amorphous Si75Zr25 oxynitride with 56% N by r²SCAN+rVV10 (remark: a learned potential made the glass) -> average Z*(N) -2.51 e, average Z*(O) -2.13 e, average Z*(Si) 3.36 e, average Z*(Zr) 4.50 e
a-Si₀.₄₂₈₆N₀.₅₇₁₄, Cu in an interstitial position (Cuᵢ), average over sites by HSE06 (remark: this method missed its lab check in oxides; a learned potential made the glass) -> vertical transition level (0 → +1) relative to the valence band maximum 1.29 eV, vertical charge transition level below the CBM, charge 0 to +1 2.93 eV, vertical transition level (0 → -1) relative to the valence band maximum 3.68 eV, vertical charge transition level below the CBM, charge 0 to -1 0.55 eV, vertical transition level (-1 → 0) relative to the valence band maximum 1.38 eV, vertical charge transition level below the CBM, charge -1 to 0 2.79 eV
amorphous Hf60Y30Al10 oxynitride with 50% N by r²SCAN+rVV10 (remark: a learned potential made the glass) -> constant-volume specific heat (harmonic approximation, 100 K) 0.127 kJ/(kg K), constant-volume specific heat (harmonic approximation, 150 K) 0.185 kJ/(kg K), constant-volume specific heat (harmonic approximation, 200 K) 0.232 kJ/(kg K), constant-volume specific heat (harmonic approximation, 250 K) 0.267 kJ/(kg K), constant-volume specific heat (harmonic approximation, 300 K) 0.292 kJ/(kg K), constant-volume specific heat (harmonic approximation, 400 K) 0.325 kJ/(kg K)
a-Al₀.₅Si₀.₅O₁.₂₉N₀.₃ by r²SCAN+rVV10 (remark: a learned potential made the glass; this method failed its lab check; its conductivities tend to be low) -> Allen–Feldman thermal conductivity κAF at room temperature 1.15 W/mK, thermal diffusivity D at room temperature 0.538 mm²/s
a-SnO₂-ZnO (46 mol% ZnO, balance SnO₂) by r²SCAN+rVV10 (remark: a learned potential made the glass) -> ion-clamped dielectric constant 4.33, static dielectric constant 15.4
Co₄₅B₃₄Fe₂₁ metallic glass by r²SCAN (remark: a learned potential made the glass) -> specific mass 7.63 g/cc
a-Si₀.₅₆Zr₀.₂₃Sr₀.₁₆Mg₀.₀₅O₀.₆₅N₀.₇₆ by r²SCAN+rVV10 (remark: a learned potential made the glass) -> constant-volume specific heat (harmonic approximation, 100 K) 0.197 kJ/(kg K), constant-volume specific heat (harmonic approximation, 150 K) 0.307 kJ/(kg K), constant-volume specific heat (harmonic approximation, 200 K) 0.400 kJ/(kg K), constant-volume specific heat (harmonic approximation, 250 K) 0.476 kJ/(kg K), constant-volume specific heat (harmonic approximation, 300 K) 0.537 kJ/(kg K), constant-volume specific heat (harmonic approximation, 400 K) 0.626 kJ/(kg K)
amorphous Ta47Lu27Hf26 oxide by r²SCAN+rVV10 (remark: a learned potential made the glass) -> constant-volume specific heat (harmonic approximation, 500 K) 0.324 kJ/(kg K), constant-volume specific heat (harmonic approximation, 600 K) 0.335 kJ/(kg K)
a-Te₇₁Ge₁₆Ag₁₃ by r²SCAN+rVV10 (remark: a learned potential made the glass) -> constant-volume specific heat (harmonic approximation, 500 K) 0.213 kJ/(kg K), constant-volume specific heat (harmonic approximation, 600 K) 0.213 kJ/(kg K)
amorphous InGaZnO₄, rhenium atom occupying an indium site (ReIn), averaged over sites, EF = E_VBM, μ_Re from hcp Re and μ_In from tetragonal In by r²SCAN (remark: the same calculation in HSE06 failed its lab check; a learned potential made the glass; only 1 of 6 sites gave a value) -> formation energy of the defect with charge -1 5.29 eV
a-B₆₈H₃₂ (2.122 g/cc) by r²SCAN with HSE06's shift (remark: a learned potential made the glass; this method failed a lab check: refractive index) -> refractive index at 633 nm 3.145
a-ZnO–Ga₂O₃–Al₂O₃–In₂O₃ (67.5 mol% ZnO, 16.6 mol% Ga₂O₃, 7.9 mol% Al₂O₃, 7.9 mol% In₂O₃) by r²SCAN with HSE06's shift (remark: a learned potential made the glass) -> refractive index at 633 nm 1.949